Simulation summary

According to PET-OMat-S (machine-learned potential), Cu2CaGeSe4 (I-42m) has an elastic stiffness c44 of 21.64 GPa, a νH of 0.365, a polycrystalline longitudinal sound velocity of 3.751 km s⁻¹, a transverse elastic wave velocity in the polycrystal of 1.728 km s⁻¹ and a Debye temperature derived from elastic moduli of 199.3 K. According to SevenNet-l3i5 (machine-learned potential), Al9Y3N2 (P-3m1) has an elastic stiffness c44 of 30.27 GPa, a νH of 0.278, a polycrystalline longitudinal sound velocity of 4.819 km s⁻¹, a transverse elastic wave velocity in the polycrystal of 2.671 km s⁻¹ and a Debye temperature derived from elastic moduli of 335.0 K. According to PET-OMat-S (machine-learned potential), Pd5CuAg4 (P4/mmm) has an elastic stiffness c44 of 62.24 GPa, a νH of 0.368, a polycrystalline longitudinal sound velocity of 4.032 km s⁻¹, a transverse elastic wave velocity in the polycrystal of 1.845 km s⁻¹ and a Debye temperature derived from elastic moduli of 246.1 K. At the PET-OMat-S (machine-learned potential) level, LaIrH6 (No. 166) (on the lattice of LaCrH6) shows an elastic stiffness c44 of 27.45 GPa, a νH of 0.242, a polycrystalline longitudinal sound velocity of 3.803 km s⁻¹, a transverse elastic wave velocity in the polycrystal of 2.219 km s⁻¹ and a Debye temperature derived from elastic moduli of 345.6 K.